Simulation summary

HSE06 hybrid DFT gives tetragonal AgIn4AlSe8 (P-42m) a calculated direct gap E_g,dir of 1.514 eV. PBEsol+SOC gives VZn2 (P6/mmm) (on the lattice of VCu2) a net spin moment of 0.4 Bohr magnetons per atom. r2SCAN meta-GGA gives rhombohedral LuInC3N6 (R3c) an average volume per atom of 15 A^3/atom. PET-MAD-S 1.6 (machine-learned potential) gives orthorhombic HfSn3O8 (C222) an average κ_L at 300 K of 17.23 W m⁻¹ K⁻¹ and an average lattice thermal conductivity of the isotopically pure crystal at 300 K of 17.51 W m⁻¹ K⁻¹. HSE06 hybrid DFT gives Al4GaP3Se3 (Pmm2) a calculated band gap of 1.8 eV. DFT-LDA predicts that tetragonal YLuO2H2 (P-4m2) has a calculated direct gap E_g,dir of 3.569 eV. PET-OMAD-S (machine-learned potential) gives monoclinic YGaAl2N4 (Cm) an average volume per atom of 12 A^3/atom. PET-OMAD-S (machine-learned potential) predicts that lithium niobate-type zinc metagermanate (+2% uniaxial strain along [11-20], other dimensions held) has an E(ε) − E(0) of 4.469 meV atom⁻¹ and a σ (uniaxial, tension positive) of 7.294 GPa. DFT (PBEsol) gives triclinic Be2Zn3CdSe4Te2 (P1) an electron effective mass m* of 0.13 m_0. r2SCAN meta-GGA predicts that monoclinic CsRbThBaS4 (P2/m) (remark: doubtful) has a directionally averaged hole effective mass (harmonic mean) of 0.929 m_0. DFT (PBEsol) predicts that orthorhombic CdAlNO (Pmc2_1) (on the lattice of ZnAlNO) has a static dielectric constant of 8. r2SCAN meta-GGA gives Li2InCl3 (Immm) a lattice constant a of 4.097 Å, a lattice constant b of 5.196 Å, a c-axis length of 12.60 Å, a ρ of 2.911 g/cc, an avg. NN distance r_NN of 2.561 Å and an average nearest-neighbor distance around Li (CN = 5) of 2.492 Å. r2SCAN meta-GGA predicts that trigonal In3PBi2 (P3m1) has a ρ of 6.460 g/cc, an avg. NN distance r_NN of 2.739 Å, a lattice constant a of 4.569 Å, a c-axis length of 11.28 Å and a Bi-site bond length averaged over the 4 nearest neighbours of 2.875 Å. DFT (PBEsol) predicts that RbNa2TeF (P4/mmm) (remark: without LO-TO splitting) has a top zone-centre optical mode of 290 cm^-1. DFT (PBEsol) predicts that orthorhombic HfTi2C2 (Immm) has an average volume per atom of 13 A^3/atom. DFT (PBEsol) predicts that hexagonal ScNiSn (P6_3mc) has a K_0 of 105 GPa. DFT (PBEsol) predicts that cubic SbRh3 (Pm-3m) has an electronic DOS in a window of about ±0.2 eV centered on the Fermi energy of 0.603 states/eV per atom, a mean Fermi velocity ⟨v_F⟩ of 3.185 10⁵ m/s, a Drude ħω_p (rms average over x, y and z) of 3.564 eV and a product of resistivity and electron mean free path, averaged over directions of 16.68 10⁻¹⁶ Ω m². rVV10 predicts that triclinic Al4TeSe3At4 (P1) has an average volume per atom of 35 A^3/atom. r2SCAN meta-GGA predicts that rhombohedral Mg2Cd3S3Se2 (R3m) has a static dielectric constant of 8. WC gives tetragonal La2Ag (I4/mmm) (remark: doubtful) an electronic DOS in a window of about ±0.2 eV centered on the Fermi energy of 1.358 states/eV per atom. r²SCAN+D4 gives monoclinic TeSe2 (C2/m) (-1% uniaxial strain along [001]) an average volume per atom of 29 A^3/atom. DFT (PBEsol) gives tetragonal MnAl2Te4 (I-42m) an average volume per atom of 30 A^3/atom. N12-SX gives tetragonal Ba2CdWO6 (I4/m) (remark: doubtful) a directionally averaged hole effective mass (harmonic mean) of 0.846 m_0. GFN1-xTB (tight binding) gives monoclinic CdPb5Se6 (C2/m) an average volume per atom of 26 A^3/atom.